PBEsol run on La2AsBi (space group R-3m, no. 166) finished: elastic constant C13 = 47.78 GPa, elastic constant C33 = 90.23 GPa, elastic constant C44 = 51.25 GPa, Poisson's ratio (Hill) = 0.270, polycrystalline longitudinal sound velocity = 3.787 km/s, isotropic aggregate VS = 2.127 km/s
PBEsol run on La2ScZn (space group P4mm, no. 99) finished: elastic constant C13 = 28.85 GPa, elastic constant C33 = 45.95 GPa, elastic constant C44 = 34.55 GPa, Poisson's ratio (Hill) = 0.218, polycrystalline longitudinal sound velocity = 3.458 km/s, isotropic aggregate VS = 2.076 km/s
PBEsol run on MnFe3PtNi3 (space group P4mm, no. 99) finished: elastic constant C13 = 165.8 GPa, elastic constant C33 = 298.1 GPa, elastic constant C44 = 130.2 GPa, largest atomic spin magnetic moment = 3.163 Bohr magnetons, Poisson's ratio (Hill) = 0.291, polycrystalline longitudinal sound velocity = 5.566 km/s
PBEsol run on MgInVCl6 (space group P312, no. 149) finished: elastic constant C13 = 13.13 GPa, elastic constant C33 = 16.55 GPa, elastic constant C44 = 9.48 GPa, Poisson's ratio (Hill) = 0.290, polycrystalline longitudinal sound velocity = 3.325 km/s, isotropic aggregate VS = 1.808 km/s
PBEsol run on Ta2Nb (space group I4/mmm) finished: elastic constant C13 = 158.1 GPa, elastic constant C33 = 287.7 GPa, elastic constant C44 = 59.39 GPa, Poisson's ratio (Hill) = 0.359, polycrystalline longitudinal sound velocity = 4.444 km/s, isotropic aggregate VS = 2.084 km/s
PBEsol run on Ti3Si4C7 (space group R3m, no. 160) finished: elastic constant C13 = 97.28 GPa, elastic constant C33 = 402.8 GPa, elastic constant C44 = 10.61 GPa, Poisson's ratio (Hill) = 0.374
PBEsol run on LuScO3 (space group P63/mmc) finished: elastic constant C13 = 112.2 GPa, elastic constant C33 = 236.9 GPa, elastic constant C44 = 82.38 GPa, Poisson's ratio (Hill) = 0.311, polycrystalline longitudinal sound velocity = 6.230 km/s, isotropic aggregate VS = 3.263 km/s
PBEsol run on Bi2SbTe (space group R-3m, no. 166) finished: elastic constant C13 = 50.31 GPa, elastic constant C33 = 54.89 GPa, elastic constant C44 = 37.84 GPa, Poisson's ratio (Hill) = 0.362, polycrystalline longitudinal sound velocity = 2.986 km/s, isotropic aggregate VS = 1.390 km/s
PBEsol run on MgLaCuP2 (space group P3m1, no. 156) finished: elastic constant C13 = 55.35 GPa, elastic constant C33 = 132.9 GPa, elastic constant C44 = 41.34 GPa, Poisson's ratio (Hill) = 0.271, polycrystalline longitudinal sound velocity = 5.484 km/s, isotropic aggregate VS = 3.072 km/s
PBEsol run on Al5P2Sb3 (space group R3m, no. 160) finished: elastic constant C13 = 34.29 GPa, elastic constant C33 = 125.6 GPa, elastic constant C44 = 29.13 GPa, Poisson's ratio (Hill) = 0.273, Vickers hardness (empirical model) = 5.063 GPa, polycrystalline longitudinal sound velocity = 5.413 km/s
PBEsol run on CaLa2P (space group R-3m) finished: elastic constant C13 = 15.21 GPa, elastic constant C33 = 39.73 GPa, elastic constant C44 = 8.73 GPa, Poisson's ratio (Hill) = 0.295, polycrystalline longitudinal sound velocity = 3.176 km/s, isotropic aggregate VS = 1.713 km/s
PBEsol run on AgCuAl2Te4 (space group I-42m) finished: elastic constant C13 = 45.08 GPa, elastic constant C33 = 71.72 GPa, elastic constant C44 = 27.38 GPa, Poisson's ratio (Hill) = 0.332, polycrystalline longitudinal sound velocity = 3.889 km/s, isotropic aggregate VS = 1.949 km/s
PBEsol run on CdZn3O4 (space group R-3m, no. 166) finished: elastic constant C13 = 126.3 GPa, elastic constant C33 = 280.6 GPa, elastic constant C44 = 57.75 GPa, Poisson's ratio (Hill) = 0.346
PBEsol run on YSc2In2N5 (space group I4/mmm) finished: elastic constant C13 = 112.4 GPa, elastic constant C33 = 322.0 GPa, elastic constant C44 = 122.4 GPa, Poisson's ratio (Hill) = 0.232, polycrystalline longitudinal sound velocity = 7.330 km/s, isotropic aggregate VS = 4.328 km/s
SG4 run on Cu2InGaS4 (space group I-42m) finished: elastic constant C13 = 69.33 GPa, elastic constant C33 = 103.9 GPa, elastic constant C44 = 40.40 GPa, Poisson's ratio (Hill) = 0.340
PBEsol run on iron diindium tetrasulfide (FeIn2S4) (space group I-42m, no. 121) finished: elastic constant C13 = 25.13 GPa, elastic constant C33 = 46.69 GPa, elastic constant C44 = 25.15 GPa, largest atomic spin magnetic moment = 3.118 Bohr magnetons, Poisson's ratio (Hill) = 0.268, polycrystalline longitudinal sound velocity = 3.683 km/s
PBEsol run on TaVSi (space group P-62m, no. 189) finished: elastic constant C13 = 173.3 GPa, elastic constant C33 = 255.2 GPa, elastic constant C44 = 144.0 GPa, ω_max(Γ) of the simulation cell = 465.4 cm⁻¹, largest atomic spin magnetic moment = 0.227 Bohr magnetons, Poisson's ratio (Hill) = 0.294
PBEsol run on Co3PtPd2 (space group P3m1, no. 156) finished: elastic constant C13 = 136.1 GPa, elastic constant C33 = 397.9 GPa, elastic constant C44 = 84.89 GPa, largest atomic spin magnetic moment = 1.960 Bohr magnetons, Poisson's ratio (Hill) = 0.303
PBEsol run on RbScHgF6 (space group P312, no. 149) finished: elastic constant C13 = 16.86 GPa, elastic constant C33 = 21.96 GPa, elastic constant C44 = 10.14 GPa, Poisson's ratio (Hill) = 0.341
PBEsol run on Ta2AuAl (space group I4/mmm, no. 139) finished: elastic constant C13 = 141.7 GPa, elastic constant C33 = 289.1 GPa, elastic constant C44 = 118.9 GPa, Poisson's ratio (Hill) = 0.372
PBEsol run on Nb2RuCo3 (space group P63/mmc) finished: elastic constant C13 = 183.4 GPa, elastic constant C33 = 403.6 GPa, elastic constant C44 = 79.38 GPa, largest atomic spin magnetic moment = 0.329 Bohr magnetons, Poisson's ratio (Hill) = 0.330, polycrystalline longitudinal sound velocity = 6.345 km/s
PBEsol run on MnGa3 (space group P42/mnm, no. 136) finished: elastic constant C13 = 81.14 GPa, elastic constant C33 = 152.3 GPa, elastic constant C44 = 87.97 GPa, largest atomic spin magnetic moment = 0.951 Bohr magnetons, Poisson's ratio (Hill) = 0.248, polycrystalline longitudinal sound velocity = 5.401 km/s
optB88-vdW run on Sn2PtSe6 (space group P-31m, no. 162) finished: elastic constant C13 = 17.05 GPa, elastic constant C33 = 25.64 GPa, elastic constant C44 = 7.36 GPa, Poisson's ratio (Hill) = 0.268
PBEsol run on Pb7S6Te (space group R-3m) finished: elastic constant C13 = 44.63 GPa, elastic constant C33 = 81.48 GPa, elastic constant C44 = 49.65 GPa, Poisson's ratio (Hill) = 0.266